Simulation summary

Q: What does DFT-PBEsol give for KGeF2I in P21/m?
A: The calculated energy gap is 1.96 eV.

Q: What does r2SCAN+D3(BJ) give for a Ca-for-Y substitution (Ca_Y) (site 1 of 4) in Y4Al4O11 in #6 (1-in-8 replacement) (remark: doubtful)?
A: The M_tot per cell is 1 μ_B.